a free-standing (-111) film of 5 cation layers cut from monoclinic (P21/c) ZrO2, 1×2 cell, bare by r²SCAN+rVV10 (remark: not checked against measurements; the k-mesh can miss a band edge) => ionisation potential averaged over the two faces 6.84 eV, mean of the top- and bottom-surface EAs 2.92 eV, theoretical energy band gap (counting any surface states) 3.9 eV
2-atom Zn cluster on the bare α-Al2O3(0001) surface, lowest-lying isomer found, unreacted with the support by HSE06+D3(BJ)//r²SCAN+rVV10 (remark: the same calculation in r2SCAN+rVV10 missed its lab check; a much lower form may have been missed; the program warned about an electronic state) => energy gain per atom on clustering of isolated adatoms (positive if clustering is favourable) 0.21 eV, dissociation energy for loss of one atom as an isolated adatom 0.42 eV
dissociation step *CH2NH → *CH2 + *NH on the (110) facet of NiAl terminated by both Al and Ni by optB88-vdW//rev-vdW-DF2 (remark: the same calculation in rev-vdW-DF2 missed its lab check) => activation energy from the adsorbed reactant 1.02 eV, transition-state energy referenced to the vapour-phase reactant -0.19 eV
clean Si(001)-2×1, with one C atom just under the site, reaction Si2H6(g) → Si2H5* + H* (dissociative adsorption) at the two atoms of one dimer (bare Si and bare Si), 2.36 nm² cell by r²SCAN+rVV10 => zero-point energy correction to the activation energy from the adsorbed state 0.02 eV, ΔZPE of the transition state relative to the separated reactants 0.02 eV, zero-point correction to E_ads before reaction 0.00 eV, ZPE correction to the reaction energy, separated reactants → product 0.05 eV